Crystal  Symmetry  System  Theory  Result
KSrPdAg  Amm2  -  LDA+SOC  density of states within about 0.2 eV of the Fermi energy 0.327 states/eV per atom; average vF 3.843 10⁵ m/s
Pd₈Te  I4/mmm  +2% strain applied along the [001] axis  rev-vdW-DF2  density of states within about 0.2 eV of the Fermi energy 1.047 states/eV per atom